Simulation summary

| formula | space group | theory | remark | result |
|---|---|---|---|---|
| GeBiSbTe4 | I-4m2 | DFT-PBE | - | cell volume per atom 33.2 Å³/atom |
| ScGe2TaO6 | Amm2 | MACE-MPA-0 (machine-learned potential) | without LO-TO splitting | highest phonon wavenumber at q = 0 (without LO–TO splitting) 668 cm^-1 |